{"compound": "BI2(ads) on B-precovered Mo(110) with an B areal density of 23.2 × 10^14 cm⁻²", "system": "lateral cell area: 1.12 nm²", "method": "rev-vdW-DF2", "q_Bader(ads) [e]": 0.02, "change in surface work function after adsorption [eV]": -0.59, "highest-frequency harmonic mode of the adsorbate [cm^-1]": 735}
{"compound": "Zr substituting for Al at the Σ3 (112)[1-10] symmetric tilt grain boundary in NiAl with the CsCl structure", "system": "area per solute atom of 0.80 nm²", "method": "RPBE", "remark": "not checked against measurements", "change in ideal work of separation per segregant atom, Rice-Wang thermodynamic model, segregant at its most favourable site on either fracture surface (negative if embrittling) [eV]": -0.51}
{"compound": "peroxide-type STH defect (q = +2) in a-InGaZnO (In/Ga/Zn = 5/1/6)", "system": "within a few angstroms of a valence-band-edge oxygen atom, originally with zinc neighbors at 1.96, 1.98 and 2.00 Å and one indium at 2.15 Å", "method": "DFT (r2SCAN)", "remark": "a learned potential made the glass; not checked against measurements, and a related check on crystals missed; a single hole may be bound too weakly; one site in one model; includes a lasting rearrangement of the glass; a lower form of another sort isn't counted", "(1+/2+) double donor level below the conduction band [eV]": 0.87, "(1+/2+) double donor level above the valence band [eV]": 0.25}
{"compound": "O(2×2)/Ru(0001) surface with hcp-site O at 1/4 ML coverage", "system": "N atom (bonded to N, and to Ru of the surface) of intact adsorbed N2O, surface coverage 0.99 nm⁻²", "method": "r2SCAN ΔSCF on r2SCAN+rVV10 geometries", "remark": "at best metastable, as a reacted form is lower", "N 1s binding energy (referenced to the Fermi level, calibrated to one measured line) [eV]": 400.53}
{"compound": "amorphous gallium zinc oxide with an atomic Ga:Zn ratio of 1:2", "system": "O atom (neighbours Ga at 1.87 Å (which has 4 O), Ga at 1.95 Å (6 O), Zn at 2.06 Å (4 O), Zn at 2.08 Å (4 O); 3.28 Å from the defect) at an O vacancy (charge +1; the missing O was bonded to 2 Ga and 1 Zn; nearest metals Zn at 1.8 Å, Ga at 1.9 Å, Ga at 2.3 Å, Zn at 2.8 Å and Ga at 3.4 Å)", "method": "LAK on r2SCAN geometries", "remark": "not checked against measurements; a learned potential made the glass; it may ionize in a larger cell; this form is never the stable one in HSE06", "contact hyperfine parameter for O-17 [MHz]": -39.5, "¹⁷O hyperfine tensor eigenvalue closest to zero [MHz]": -32.7, "intermediate-magnitude principal value of the ¹⁷O hyperfine tensor [MHz]": -32.9, "¹⁷O hyperfine principal value (largest in magnitude) [MHz]": -53.1}
{"compound": "MoO2Cl2 on Si(100)-(2×1) where every dimer carries one OH on one atom and one H on the other, the OH always on the same side of the row", "system": "coverage 0.85 per nm², reacted: 1 of its O on 1 Si, its Mo on 1 Si, inserted into a surface bond, and in the surface 1 Si-Si bond opened", "method": "rev-vdW-DF2//r2SCAN+rVV10", "remark": "not checked against measurements; other products may be lower", "reactive adsorption energy from the gas (negative if exothermic) [eV]": -1.21}
{"compound": "amorphous In-Ga-Zn-O (In:Ga:Zn = 3:2:1)", "system": "interstitial H (charge 0; as H on metal; nearest metals Zn at 1.7 Å, Zn at 2.3 Å, Ga at 2.9 Å, Ga at 3.2 Å and Ga at 3.3 Å)", "method": "LAK on r2SCAN geometries", "remark": "not checked against measurements; a learned potential made the glass; the structure isn't a minimum in HSE06; this form is never the stable one in HSE06", "root-mean-square width of the entire electron spin resonance spectrum arising from indium, gallium and hydrogen hyperfine interactions [mT]": 15.1, "rms width of the whole ESR spectrum from In, Ga and H hyperfine coupling with the dominant nucleus omitted [mT]": 4.7, "spin PR (fraction of the ~170-atom supercell)": 0.037}
{"compound": "SiI adsorbed on Si-terminated ZrSi2(021) (axes c < a < b)", "method": "r2SCAN+rVV10//rev-vdW-DF2", "remark": "the same calculation in rev-vdW-DF2 missed its lab check; some starts fell apart, so it may be short-lived", "formation energy w.r.t. SiH4(g) + HI(g) + H2(g) [eV]": -1.83}